compound, space group, functional, 193 nm extinction ratio as a wire-grid polarizer [dB], wire-grid transmittance T at λ = 193 nm [%]
Au4Tl2Sb, #2, "Meep, on r2SCAN", 11.2, 24
orthorhombic CrB, -, "Meep, on r2SCAN", 22.6, 31
InTe, Fm-3m, "Meep, on r2SCAN+rVV10", 14.1, 25
CuInAl4S8, #160, "Meep, on r2SCAN with the gap of HSE06", 33.6, 19